Calculated properties

α-cristobalite SiO2(101) surface with a single-silanol density of 4.9 nm⁻², reaction O-Sb(NMe2)2* + H2O + H2O → O-Sb(NMe2)(OH)* + HNMe2 + H2O (co-reactant's ligand exchange; following O-H* + Sb(NMe2)3 → O-Sb(NMe2)2* + HNMe2; the grafted Sb is bonded to one O of the surface), 1.63 nm² surface cell
functional: transition-state theory on rev-vdW-DF2//r2SCAN+rVV10
remark: r2SCAN+rVV10 missed its lab check on barriers; the products lie above the transition state
log₁₀ of the first-order rate constant for reaction from the adsorbed state, in s⁻¹, at 100 °C: 8.2
log₁₀ of the first-order rate constant for reaction from the adsorbed state, in s⁻¹, at 200 °C: 8.9
log₁₀ of the first-order rate constant for reaction from the adsorbed state, in s⁻¹, at 300 °C: 9.3
log₁₀ of the first-order rate constant for reaction from the adsorbed state, in s⁻¹, at 400 °C: 9.6